Simulation summary

| formula | symmetry | system | functional | result |
|---|---|---|---|---|
| Hg4 Se1 Te4 Zn1 | Cm, #8 | constrained to the Cd4ZnSeTe4 lattice | DFT-PBEsol | bulk modulus B0 47 GPa |
| Pd5CuP | P4/mmm | - | DFT-PBEsol | calculated VBM–CBM gap 0.00 eV |